Calculated properties

adsorbed CH₃CHNC(CH₃)NC(CH₂)CH₃ on the Ni-terminated (100) surface of δ-Ni₂Si (axis convention b < a < c) was studied in detailed balance with unit sticking on rev-vdW-DF2 (remark: this method missed its lab check on binding energies), where its log10 of the thermal desorption rate constant k_des in s⁻¹ at 200 °C equals -11.3, its log10 of the thermal desorption rate constant k_des in s⁻¹ at 300 °C equals -5.7 and its log10 of the thermal desorption rate constant k_des in s⁻¹ at 400 °C equals -1.7.
Within LAK on r2SCAN geometries, an In atom (neighbours O at 2.09, 2.12, 2.17, 2.22, 2.24 and 2.32 Å; nearest metal Ga at 3.21 Å; 3.74 Å from the defect) at an O vacancy holding one H (charge 0; as H on metal; the missing O was bonded to 1 In and 2 Ga; nearest metals In at 1.9 Å, Ga at 2.0 Å, Ga at 2.3 Å, Ga at 3.2 Å and Ga at 3.6 Å) in In-Ga-O in the amorphous phase (In:Ga at. ratio 1:5) (remark: not checked against measurements; a learned potential made the glass; the isotropic part lacks core polarization; this form is never the stable one in HSE06) is found to have an isotropic ¹¹⁵In HFCC of -23.9 MHz, a ¹¹⁵In A-tensor principal value (smallest by absolute value) of -23.3 MHz, an intermediate-magnitude principal value of the ¹¹⁵In hyperfine tensor of -23.7 MHz and a largest-magnitude principal value of the ¹¹⁵In hyperfine tensor of -24.7 MHz.
The reaction AlCl3(PMe3)2* + 3 H* (on O) → Al vacancy holding 3 H + AlCl3(PMe3)2(g) at a top Al atom (originally bonded to 3 O) on bare α-Al2O3(0001) (1.37 nm² cell) was studied in ωB97M-V//r2SCAN+rVV10 (remark: not checked against measurements; a state may be metastable), where its desorption energy (E_des) of the etch product equals 2.36 eV.
Within ωB97M-V/SMD//B3LYP-D4, HF attack on a Ge(OH)₃-OSiH₃ cluster representing oxidized SiGe with Ge–O bond rupture in aqueous medium (with 3 extra explicit water molecules and 1 M etchant, via an associative route) (remark: this method missed its lab check) is found to have an effective activation Gibbs energy at 25 °C (maximum rise above the lowest preceding minimum, reactants included) of 34.7 kJ/mol, a per-bond log10 TST rate (rate in s⁻¹) for 1 M etchant at T = 25 °C of 6.7 and an Eyring log(k2/M⁻¹ s⁻¹) per bond at 25 °C and infinite dilution of 6.7.